{"formula": "SiGeS4", "sg": "I41/a", "xc": "HSE06+D3(BJ)", "hole eff. mass (directional harmonic avg.) [m_e]": 0.897, "arithmetic mean of the Voigt and Reuss shear moduli [GPa]": 22.63, "Young's modulus E in the Hill approximation [GPa]": 56.65, "highest zone-center phonon frequency of the computed cell [cm-1]": 614.4, "mixing enthalpy with respect to P42/nmc GeS2 and P42/nmc SiS2 [meV per atom]": -4.397, "ν_VRH": 0.252}
{"formula": "HfTi2C3", "sg": "P3m1, No. 156", "xc": "HSE", "remark": "doubtful", "hole eff. mass (directional harmonic avg.) [m_e]": 0.806}
{"formula": "K2RbTlI4", "sg": "P2/m", "xc": "TASK", "remark": "doubtful", "hole eff. mass (directional harmonic avg.) [m_e]": 2.479}
{"formula": "NaLiAl2Se4", "sg": "I-4", "xc": "GGA-PBEsol", "hole eff. mass (directional harmonic avg.) [m_e]": 0.615, "arithmetic mean of the Voigt and Reuss shear moduli [GPa]": 11.70, "Young's modulus E in the Hill approximation [GPa]": 31.49, "c11 [GPa]": 60.37, "c12 [GPa]": 24.81}
{"formula": "LiTiPdAl", "sg": "F-43m, No. 216", "xc": "BEEF-vdW", "hole eff. mass (directional harmonic avg.) [m_e]": 1.160, "arithmetic mean of the Voigt and Reuss shear moduli [GPa]": 66.95, "Young's modulus E in the Hill approximation [GPa]": 167.6, "c11 [GPa]": 158.9, "c12 [GPa]": 89.06}
{"formula": "MgAs2O6", "sg": "P-31m, No. 162", "xc": "EV93", "remark": "doubtful", "hole eff. mass (directional harmonic avg.) [m_e]": 2.918}
{"formula": "SrPbTi2O6", "sg": "Pmm2", "xc": "GGA-PBEsol", "remark": "doubtful", "hole eff. mass (directional harmonic avg.) [m_e]": 0.959}
{"formula": "YAgSSe", "sg": "Cmm2, No. 35", "xc": "rMS-RPBEl", "hole eff. mass (directional harmonic avg.) [m_e]": 0.613, "ΔE relative to P21 [meV per atom]": 1.43}
{"formula": "CsKAuP", "sg": "Ama2, No. 40", "xc": "BEEF-vdW", "hole eff. mass (directional harmonic avg.) [m_e]": 2.148}
{"formula": "LiTiRhPb", "sg": "F-43m, No. 216", "xc": "DFT-LDA", "remark": "doubtful", "hole eff. mass (directional harmonic avg.) [m_e]": 1.043}
{"formula": "CaCu2Te2", "sg": "P-3m1, No. 164", "xc": "GGA-PBEsol", "hole eff. mass (directional harmonic avg.) [m_e]": 0.211}
{"formula": "CsLuO2", "sg": "P6_3/mmc, No. 194", "xc": "r2SCAN+D3(BJ)-ATM", "hole eff. mass (directional harmonic avg.) [m_e]": 1.229}